First-principles data

cuprite-type disilver oxide, ε_biax = +1.6% in the (110) plane, all other strains zero by DFT (PBEsol) => mean nearest-neighbor separation 2.058 Å, shortest Ag–neighbor distance in the first coordination shell 2.058 Å, distance from Ag to its farthest first-shell neighbor 2.059 Å
KYHf2Se6 in #38, fixed KYHf2S6 cell by DFT (PBEsol) => mean nearest-neighbor separation 2.597 Å, average Se-site bond length (first coordination sphere) 2.647 Å